DFT results

YBO₃ (yttrium borate) [Cmcm]
functional: DFT (r2SCAN)
⟨q_Bader⟩(Y): 2.30 e
⟨q_Bader⟩(B): 2.43 e
⟨q_Bader⟩(O): -1.58 e

RbNaLi6Si2O8 [C2/m]
functional: DFT (r2SCAN)
⟨q_Bader⟩(Rb): 0.83 e
⟨q_Bader⟩(Na): 0.88 e
⟨q_Bader⟩(Li): 0.89 e
⟨q_Bader⟩(Si): 3.29 e
⟨q_Bader⟩(O): -1.71 e

Zr₂Pt₃Si₄ [Cmce]
functional: DFT (r2SCAN)
⟨q_Bader⟩(Zr): 1.52 e
⟨q_Bader⟩(Pt): -1.68 e
⟨q_Bader⟩(Si): 0.50 e

C₁₄H₁₀O₈ [C2/c]
functional: r²SCAN+rVV10
⟨q_Bader⟩(C): 0.47 e
⟨q_Bader⟩(H): 0.30 e
⟨q_Bader⟩(O): -1.19 e

CsUPo2 [P63/mmc]
functional: r²SCAN+rVV10
⟨q_Bader⟩(Cs): 0.74 e
⟨q_Bader⟩(U): 1.64 e
⟨q_Bader⟩(Po): -1.19 e

Li₄AsF [Cmc2₁]
functional: DFT (r2SCAN)
⟨q_Bader⟩(Li): 0.87 e
⟨q_Bader⟩(As): -2.50 e
⟨q_Bader⟩(F): -1.00 e

Ni2Pt6Ga [C2/m]
functional: DFT (r2SCAN)
⟨q_Bader⟩(Ni): 0.48 e
⟨q_Bader⟩(Pt): -0.32 e
⟨q_Bader⟩(Ga): 0.96 e

BaSrZnSe3 [Pnma]
functional: r²SCAN+rVV10
⟨q_Bader⟩(Ba): 1.45 e
⟨q_Bader⟩(Sr): 1.53 e
⟨q_Bader⟩(Zn): 0.75 e
⟨q_Bader⟩(Se): -1.24 e

Ni₃Co₂Se₈ [C2/m]
functional: DFT (r2SCAN)
⟨q_Bader⟩(Ni): 0.50 e
⟨q_Bader⟩(Co): 0.55 e
⟨q_Bader⟩(Se): -0.33 e

TlLaHgTe₃ [Cmcm]
functional: r²SCAN+rVV10
⟨q_Bader⟩(Tl): 0.53 e
⟨q_Bader⟩(La): 1.73 e
⟨q_Bader⟩(Hg): -0.03 e
⟨q_Bader⟩(Te): -0.74 e

MoCr₅Si₂ [P4̄m2]
functional: DFT (r2SCAN)
⟨q_Bader⟩(Mo): -0.07 e
⟨q_Bader⟩(Cr): 0.36 e
⟨q_Bader⟩(Si): -0.87 e

KIn₂CrCl₆ [P2₁/c]
functional: r²SCAN+U+rVV10
⟨q_Bader⟩(K): 0.86 e
⟨q_Bader⟩(In): 0.80 e
⟨q_Bader⟩(Cr): 1.67 e
⟨q_Bader⟩(Cl): -0.69 e

C₈H₇F₃O₆PbS [P1̄]
functional: r²SCAN+rVV10
⟨q_Bader⟩(Pb): 1.50 e
⟨q_Bader⟩(H): 0.23 e
⟨q_Bader⟩(C): 0.41 e
⟨q_Bader⟩(O): -1.31 e
⟨q_Bader⟩(S): 3.48 e
⟨q_Bader⟩(F): -0.67 e

FrAtBr2 [R-3m]
functional: r²SCAN+rVV10
⟨q_Bader⟩(Fr): 0.86 e
⟨q_Bader⟩(At): 0.26 e
⟨q_Bader⟩(Br): -0.56 e

Ba₂YFe₃O₈ [P4/mmm]
functional: r²SCAN+U
⟨q_Bader⟩(Ba): 1.56 e
⟨q_Bader⟩(Y): 2.26 e
⟨q_Bader⟩(Fe): 1.81 e
⟨q_Bader⟩(O): -1.35 e

SrRuTaO6 [P312]
functional: DFT (r2SCAN)
⟨q_Bader⟩(Sr): 1.71 e
⟨q_Bader⟩(Ru): 2.15 e
⟨q_Bader⟩(Ta): 3.00 e
⟨q_Bader⟩(O): -1.14 e

CrPd₆Bi [P4/mmm]
functional: DFT (r2SCAN)
⟨q_Bader⟩(Cr): 1.01 e
⟨q_Bader⟩(Pd): -0.28 e
⟨q_Bader⟩(Bi): 0.69 e

Zr₄AsTe₅ [C2/m]
functional: r²SCAN+rVV10
⟨q_Bader⟩(Zr): 1.66 e
⟨q_Bader⟩(As): -1.87 e
⟨q_Bader⟩(Te): -0.95 e

Ba8In2Si [C2/m]
functional: DFT (r2SCAN)
⟨q_Bader⟩(Ba): 0.87 e
⟨q_Bader⟩(In): -2.29 e
⟨q_Bader⟩(Si): -2.39 e

CaMg₉Ag₂ [I4₁/amd]
functional: DFT (r2SCAN)
⟨q_Bader⟩(Ca): 1.36 e
⟨q_Bader⟩(Ag): -4.13 e

Ca₇Sn₂GeN₂ [Cmmm]
functional: DFT (r2SCAN)
⟨q_Bader⟩(Ca): 1.35 e
⟨q_Bader⟩(Sn): -1.41 e
⟨q_Bader⟩(Ge): -2.53 e
⟨q_Bader⟩(N): -2.05 e

SrMgZn₂Ga [Imm2]
functional: DFT (r2SCAN)
⟨q_Bader⟩(Sr): 1.35 e
⟨q_Bader⟩(Mg): 1.40 e
⟨q_Bader⟩(Zn): -0.76 e
⟨q_Bader⟩(Ga): -1.24 e

Sr₂RuGa₂ [C2/m]
functional: DFT (r2SCAN)
⟨q_Bader⟩(Sr): 1.28 e
⟨q_Bader⟩(Ru): -1.11 e
⟨q_Bader⟩(Ga): -0.73 e

Ba₂Mg₃Ag₂ [C2/m]
functional: DFT (r2SCAN)
⟨q_Bader⟩(Ba): 1.03 e
⟨q_Bader⟩(Mg): 0.81 e
⟨q_Bader⟩(Ag): -2.24 e